DFT results

When Zn_Al in orthorhombic YIrAl (Imma) (with 25% zinc) is calculated with WC, the mean density of states in a window of roughly ±0.4 eV centred on E_F is 0.613 states/eV per atom.
We ran r²SCAN+D3(BJ) on I_S (site 3 of 4) in monoclinic NbW₂S₄Se₂ (Cm) (1 in every 12 substituted) and found that its mean density of states in a window of roughly ±0.4 eV centred on E_F is 0.217 states/eV per atom.
We ran vdW-DF-cx on trigonal W₂Ta (P3̄m1) and found that its mean density of states in a window of roughly ±0.4 eV centred on E_F is 0.465 states/eV per atom.
We ran AM05 on neutral Niᵢ in trigonal PtNi₂Cu₂Al₅ (P3m1) (30-atom supercell) and found that its mean density of states in a window of roughly ±0.4 eV centred on E_F is 0.329 states/eV per atom.
When Ce_La in tetragonal LaRh₂B₂C (I4/mmm) (1 in every 5 substituted) is calculated with DFT-PBEsol, the mean density of states in a window of roughly ±0.4 eV centred on E_F is 0.470 states/eV per atom.
When hexagonal Mo₃RuSi₄ (P6̄m2) is calculated with DFT-PBE, the mean density of states in a window of roughly ±0.4 eV centred on E_F is 0.377 states/eV per atom.
We ran DFT (LDA) on tetragonal Ti₅Te₄ (I4/m) and found that its mean density of states in a window of roughly ±0.4 eV centred on E_F is 0.876 states/eV per atom.
We ran DFT (LDA) on a neutral S vacancy (site 4 of 4) in TiMo3S8 (P-6m2) (36-atom cell) and found that its mean density of states in a window of roughly ±0.4 eV centred on E_F is 0.203 states/eV per atom.
We ran optB86b-vdW on hexagonal Zr₃C₂N (P6₃22) and found that its mean density of states in a window of roughly ±0.4 eV centred on E_F is 0.312 states/eV per atom.
When neutral Si_Pd (11-fold site) in monoclinic TiPtPd₂Si₄ (Pm) (32-atom supercell) is calculated with DFT (LDA), the mean density of states in a window of roughly ±0.4 eV centred on E_F is 0.362 states/eV per atom.
We ran rSCAN on orthorhombic SnSiGe₂ (Pmm2) and found that its mean density of states in a window of roughly ±0.4 eV centred on E_F is 0.031 states/eV per atom.
When Ca_Sr in β-SrSi₂ (1 in every 10 substituted) is calculated with DFT-PBEsol, the mean density of states in a window of roughly ±0.4 eV centred on E_F is 0.290 states/eV per atom.
We ran DFT-PBEsol on neutral Vac_N (site 5 of 5) in trigonal Hf₂Zr₄CN₅ (P3m1) (36-atom supercell) and found that its mean density of states in a window of roughly ±0.4 eV centred on E_F is 0.280 states/eV per atom.
We ran vdW-DF-C09 on monoclinic ZrTiH₄ (C2/m) and found that its mean density of states in a window of roughly ±0.4 eV centred on E_F is 0.330 states/eV per atom.
When Bi_Sn in tetragonal Na₃Sn (I4/mmm) (1 in every 8 substituted) is calculated with DFT-PBEsol, the mean density of states in a window of roughly ±0.4 eV centred on E_F is 0.398 states/eV per atom.
When SnSi5 (P-3m1) is calculated with DFT (LDA), the mean density of states in a window of roughly ±0.4 eV centred on E_F is 0.102 states/eV per atom.
When Ga_Si in trigonal Ge₆SiC (P3m1) (1 in every 4 substituted) is calculated with GFN1-xTB (tight binding), the mean density of states in a window of roughly ±0.4 eV centred on E_F is 0.194 states/eV per atom.
We ran DFT-PBEsol on Pd5Pt3GeSi7 (Pm) and found that its mean density of states in a window of roughly ±0.4 eV centred on E_F is 0.279 states/eV per atom and its enthalpy of mixing ΔH_mix from the Pm end members Pt₈GeSi₇ and Pd₈GeSi₇ is -8.600 meV/atom.
We ran DFT-PBE on rhombohedral InAlB₂P₄ (R3m) (remark: doubtful: the average over energy may be far from the value at the Fermi level itself, and can even change the other way) and found that its mean density of states in a window of roughly ±0.4 eV centred on E_F is 0.086 states/eV per atom.
When diamond-cubic Ge is calculated with DFT-PBE, the mean density of states in a window of roughly ±0.4 eV centred on E_F is 0.036 states/eV per atom, the Voigt–Reuss–Hill shear modulus is 44.43 GPa, the isotropic Young's modulus in the Voigt–Reuss–Hill (VRH) scheme is 106.7 GPa, the elastic modulus C11 is 103.8 GPa, the elastic modulus C12 is 37.07 GPa and the elastic modulus C44 is 53.83 GPa. Experiment gives it a shear modulus of 53 GPa, a Young's modulus of 131.6 GPa (isotropic aggregate from single-crystal elastic data), a C11 of 129.2 GPa (single crystal, 293 K, ultrasonic), a C12 of 49.4 GPa (298 K) and a C44 of 66.8 GPa (single crystal, 298 K).
When a neutral Sn-on-Se antisite (site 3 of 3) in SnPtSSe3 (P3m1) (24-atom cell) is calculated with PBE+D3(BJ), the mean density of states in a window of roughly ±0.4 eV centred on E_F is 0.338 states/eV per atom.
When orthorhombic CrMoB₄ (Immm) is calculated with DFT-PBEsol, the mean density of states in a window of roughly ±0.4 eV centred on E_F is 0.540 states/eV per atom, the spin polarization ratio near the Fermi energy is 29.18 %, the maximum local spin moment is 1.424 Bohr magnetons, the direction-averaged ω_p is 5.298 eV, the product of resistivity and electron mean free path, averaged over directions is 8.147 10⁻¹⁶ Ω m² and the enthalpy of mixing ΔH_mix from the P6/mmm end members MoB₂ and CrB₂ is 14.97 meV/atom.
We ran DFT-PBE on As_Si in tetragonal CoNiSi₄ (P4/mmm) (6.25% As doping, -1% biaxial strain in the (001) plane) and found that its mean density of states in a window of roughly ±0.4 eV centred on E_F is 0.199 states/eV per atom.
We ran DFT-PBEsol on neutral Vac_N (next to 3 Mo and 1 W) in trigonal TaW₂MoN₄ (P3m1) (32-atom supercell) and found that its mean density of states in a window of roughly ±0.4 eV centred on E_F is 0.636 states/eV per atom.